Computed values

| Compound | Space group | Theory | Remark | Result | experimental value |
|---|---|---|---|---|---|
| Cr$_{2}$Ag$_{2}$O$_{7}$ | P-1 | r2SCAN | - | d$_{NN}$(Cr–O) 1.60 Å; d$_{NN}$(Ag–O) 2.27 Å | - |
| YOS | Cmce | r2SCAN | - | linear pressure coefficient of E$_{g}$ 2.4 meV/GPa; calculated band-gap deformation potential dE_g/d ln V -0.26 eV; calculated volume deformation potential of the minimum direct band gap -1.40 eV; hydrostatic bulk modulus 108 GPa | - |
| CrAsTe | Pca2$_{1}$ | r2SCAN | - | convex hull distance ΔE$_{hull}$ 6 meV/atom; atomisation energy per atom 3.22 eV/atom; calculated density 6.45 g/cm^3; DFT+SOC formation energy -0.336 eV/atom | - |
| Rh$_{4}$MgY$_{2}$P$_{3}$ | P-4m2 | r2SCAN | - | σ$_{abs}$/V for a small spherical nanoparticle in water at λ = 400–700 nm 16 μm²/μm³; σ$_{abs}$/V for a small spherical nanoparticle in water at λ = 700–1350 nm 6.3 μm²/μm³ | - |
| Hg$_{3}$KF$_{7}$ | C2/m | r²SCAN shifted to the HSE06 gap | - | optical absorption edge at 1 μm⁻¹ (direct transitions only) 3.70 eV; calculated excess of the optical onset over the energy gap 0.77 eV; optical absorption edge at 10 μm⁻¹ (direct transitions only) 4.82 eV; direct absorption coefficient at 589 nm 0.00 per μm; limiting efficiency of a 0.5-micrometre-thick solar cell based on the direct absorption spectrum 1.2 % | - |
| TiRhMnTe$_{4}$ | P1 | r2SCAN | - | d$_{NN}$(Ti–Te) 2.66 Å; d$_{NN}$(Rh–Te) 2.70 Å; d$_{NN}$(Mn–Te) 2.74 Å | - |
| SrY4In5 | P4/mmm | r2SCAN | - | mean Bader atomic volume of strontium 21.4 Å^3; mean Bader atomic volume of yttrium 18.7 Å^3; mean Bader atomic volume of indium 36.3 Å^3 | - |
| Fe$_{2}$AgS$_{3}$ | P2$_{1}$/c | r2SCAN | - | convex hull distance ΔE$_{hull}$ 0.0 meV/atom; atomisation energy per atom 4.01 eV/atom; calculated density 4.23 g/cm^3 | Fe2AgS3 (argentopyrite, Pmmn): density = 4.27 g/cm³ (X-ray density) |
| Co$_{2}$GdBaO$_{5}$ | P4/mmm | r²SCAN+U | metallic, and in good metals electrons carry most of the heat | B/G 2.09; speed of longitudinal sound waves 5.69 km s⁻¹; shear wave velocity 3.07 km s⁻¹; v$_{m}$ 3.43 km s⁻¹; θ$_{D}$ 437 K; theoretical minimum κ$_{L}$ 1.2 W/mK | - |
| Cs2CuI8 | P-1 | r²SCAN+rVV10 | - | hole mass 17° off [1−11] 0.47 m_0; hole mass 16° off [110] 2.1 m_0; hole mass 13° off [1−1−1] 31 m_0 | - |
| tetragonal perovskite VPbO$_{3}$ | - | r²SCAN+U | - | single-crystal elastic constant C11 167 GPa; single-crystal elastic constant C12 96.6 GPa; single-crystal elastic constant C13 43.4 GPa; single-crystal elastic constant C33 47.0 GPa; single-crystal elastic constant C44 51.1 GPa; single-crystal elastic constant C66 96.1 GPa | - |
| BaPdSi2 | Cmcm | r2SCAN | - | resistivity × MFP, worst axis 40.3 ×10⁻¹⁶ Ω m² | - |
| Au$_{2}$PdBa$_{8}$ | C2/m | r2SCAN | - | single-crystal elastic constant C46 1.2 GPa | - |
| weberite InMgNa$_{2}$F$_{7}$ | - | r2SCAN | - | average Na Bader charge 0.91 e; average Mg Bader charge 1.79 e; average In Bader charge 2.21 e; average F Bader charge -0.83 e | - |
| Zn$_{2}$Pd$_{3}$Mg$_{3}$ | Immm | r2SCAN | - | mean atomic volume 15.3 Å³ per atom | - |
| Rb5AtCl4 | C2/m | r²SCAN+rVV10 shifted to the HSE06 gap | - | static refractive index n(0) 1.62; ε$_{∞}$ 2.61; optical constant n at 589 nm 1.64; long-wavelength birefringence 0.005; optical birefringence at 589 nm 0.006; V-number 35 | - |
| Sn$_{4}$BiTe$_{2}$Se | P2/m | r²SCAN+rVV10 | - | average imaginary part of the interband relative permittivity (800–2500 nm) 44 | - |
| Zn$_{2}$AgSr$_{2}$ | C2/m | r2SCAN | - | T$_{vis}$ of a 10 nm film 44 %; spectral width of the hyperbolic regime 0.00 eV; average imaginary part of the interband relative permittivity (800–2500 nm) 38 | - |
| Rb4HCl2F | P2/m | r2SCAN | - | r²SCAN energy gap without spin-orbit interaction 4.39 eV | - |
| In$_{3}$LiCl$_{4}$ | Pmn2$_{1}$ | r²SCAN+rVV10 | - | average Li Bader charge 0.90 e; average In Bader charge 0.73 e; average Cl Bader charge -0.77 e | - |
| Ag$_{2}$CaF$_{8}$ | P4/mcc | r²SCAN + SOC | - | spin splitting ΔE$_{VB}$ 0.00 meV; valence-band spin-splitting coefficient α 0.00 eV Å; energy separation of the spin-split conduction bands 0.00 meV; SOC-induced spin-splitting parameter α (conduction band) 0.00 eV Å | - |
| BiSmO$_{3}$ | C2/m | r2SCAN | - | hole mass 13° off [10−1] 0.98 m_0; m*$_{h}$,b 2.0 m_0; hole mass 27° off [101] 7.0 m_0 | - |
| La2NiCu3Sn4 | P-4m2 | r2SCAN | - | Cu 3d electron count per atom (filled states) 9.7; copper 3d band centre (filled states only, Fermi level at zero) -3.38 eV; Sn 5s electron count per atom (filled states) 1.4; tin 5s band centre (filled states only, Fermi level at zero) -7.63 eV; Sn 5p electron count per atom (filled states) 3.0; tin 5p band centre (filled states only, Fermi level at zero) -2.89 eV | - |
| Y7Ir2S2 | Imm2 | r2SCAN | - | bulk modulus B$_{0}$ 74 GPa | - |